Simulation summary

BiSb3STe5 (space group No. 6) was studied in HSE06+D3(BJ), where its theoretical E_gap equals 0.52 eV.
Within DFT (LDA), the sodium iron oxide NaFeO3 (space group No. 148) is found to have a net spin moment of 0.00 Bohr magnetons per atom.
intermetallic NiBiIn4 (space group No. 123) was studied in DFT (LDA) (remark: without LO-TO splitting), where its highest-frequency Γ mode without LO–TO splitting equals 189 cm^-1.
Within hybrid DFT (HSE06), Ga3As2Sb (space group No. 186) is found to have a theoretical E_gap of 0.31 eV.